Computed values

r2SCAN+D3(BJ) predicts that 2H delafossite CuGaO2 (remark: doubtful: it includes the strain energy of another functional's geometry) has an E_rel vs. Cmmm (form 1) of -267.2 meV per atom.